When CsTlI2Br (P4/mmm) is calculated with DFT-LDA (remark: doubtful: the cell and its end members may not have kept one structure), the energy relative to the composition-weighted average of CsTlBr3 and CsTlI3 in their Pm-3m forms is 2.700 meV per atom.